Calculated properties

Co2Al2Ge (P-3m1); HSE06; density of states within about 0.4 eV of the Fermi level: 0.451 states/eV per atom
Mg3Y3Zn2Al (P31m), Al_{Mg}^{×}, 27-atom cell; LDA; density of states within about 0.4 eV of the Fermi level: 0.664 states/eV per atom